First-principles data

the gas-phase reaction TaCl4(NMe2) → TaHCl4 + MeN=CH2 was studied in CCSD(T)//PBE0-D3(BJ) (remark: not checked against measurements), where its ΔH$_{rxn}$ at 298 K equals 210.9 kJ/mol.